{"compound": "S-modified Mo(110) (4.8 S nm⁻² added to the bare surface)", "system": "recoil ejection of Mo from the surface, outward kick perpendicular to the surface on the Mo atom (10 Mo-Mo plus 1 Mo-S surface bonds, 1.83 Å below the top atom), 0.84 nm² supercell at 0 K, one trajectory after 7.765 eV recoil", "method": "r2SCAN molecular dynamics", "restoring force on the molybdenum atom at t = 129.74 fs [eV/Å]": 1.16, "restoring force on the molybdenum atom at t = 163.71 fs [eV/Å]": 0.90, "restoring force on the molybdenum atom at t = 206.18 fs [eV/Å]": 0.55, "restoring force on the molybdenum atom at t = 261.39 fs [eV/Å]": 0.30, "restoring force on the molybdenum atom at t = 329.33 fs [eV/Å]": 0.14}